DFT results

formula	case	theory	remark	mean length of the stretching bonds [Å]
silylated α-cristobalite SiO<sub>2</sub>(101) (OSiMe3 coverage 2.4 nm⁻², OH coverage 2.4 nm⁻²)	band of the Hf-Cl stretch of Cl bonded to Hf (2 modes per cell) at the reacting site after the step O-H* + HfCl4 → O-HfCl3* + HCl, cell area 1.6 nm²	DFT (PBEsol)	one of several forms of this termination; the product may have lower forms	2.317